Within rev-vdW-DF2, crystalline Pd(acac)2 (P21/c phase, molecular solid, 2 formula units in each primitive cell) (remark: this method missed its lab check on differences between like compounds; this functional's sublimation energies depend on the pseudopotentials) is found to have a static-lattice sublimation energy of 126.8 kJ mol⁻¹, a latent heat of sublimation at 298 K of 120.7 kJ mol⁻¹, a negative of the intermolecular contribution to the lattice energy (−U$_{inter}$) of 135.1 kJ mol⁻¹ and a ΔE$_{relax}$ (isolated molecule, crystal geometry → optimized geometry) of -8.3 kJ mol⁻¹.
Within PBE0-D4//rev-vdW-DF2, BeCl$_2$ sublimation (chain structure, space group Ibam, 2 formula units per primitive cell) (remark: the same calculation in rev-vdW-DF2 missed its lab check on differences between like compounds) is found to have a static-lattice sublimation energy of 138.9 kJ mol⁻¹, a latent heat of sublimation at 298 K of 135.8 kJ mol⁻¹ and a change in D4 dispersion energy on sublimation (static, gas minus crystal) of 39.1 kJ mol⁻¹.
solid Nb(acac)(OMe)2Cl2 (molecular crystal, space group P21/c, 4 formula units per primitive cell) was studied in r2SCAN-D4//rev-vdW-DF2 (remark: the same calculation in rev-vdW-DF2 missed its lab check on differences between like compounds), where its static-lattice sublimation energy equals 105.6 kJ mol⁻¹, its molar enthalpy of sublimation at T = 298 K, taken as the electronic sublimation energy minus 2RT equals 100.7 kJ mol⁻¹ and its change in D4 dispersion energy on sublimation (static, gas minus crystal) equals 52.6 kJ mol⁻¹.
solid Hf(C13H14Si)(NMe2)2 (C13H14Si has SMILES c1c[cH-]c([Si]2(c3cc[cH-]c3)CCC2)c1) (hypothetical P-1 molecular crystal with 2 formula units in the primitive cell, packing taken from the Zr analog) was studied in rev-vdW-DF2 (remark: this method missed its lab check on differences between like compounds; this functional's sublimation energies depend on the pseudopotentials), where its static-lattice sublimation energy equals 128.1 kJ mol⁻¹, its molar enthalpy of sublimation at T = 298 K, taken as the electronic sublimation energy minus 2RT equals 123.1 kJ mol⁻¹, its negative of the intermolecular contribution to the lattice energy (−U$_{inter}$) equals 132.3 kJ mol⁻¹ and its ΔE$_{relax}$ (isolated molecule, crystal geometry → optimized geometry) equals -4.2 kJ mol⁻¹.